First-principles data

bare (0001)-oriented cobalt surface, surface Co atom (bonded to 9 Co, and to Cl of the adsorbate; level with the adsorbate-free surface's top heavy atom; one of 9 alike) beside the adsorbed product of the step MoCl3* → MoCl2* + Cl* (earlier: MoCl5 dissociates at its bond to Cl, then the fragment gives Cl to the face), coverage = 1.19/nm2 by r2SCAN+rVV10 (remark: the product may have lower forms) => Co-Co bond length (min) 2.40 Å, length of the longest cobalt–cobalt bond 2.52 Å, Co–Cl bond length to the adsorbate 2.34 Å